DFT results

gaseous Pt(PF3)4⁺ (doublet, cation of: tetrakis(trifluorophosphine)platinum) was studied in ωB97X-D3(BJ), where its Pt-P distance (center to ligand) equals 2.278 Å, its smallest P-Pt-P angle equals 95 degrees and its largest P-Pt-P angle equals 143 degrees.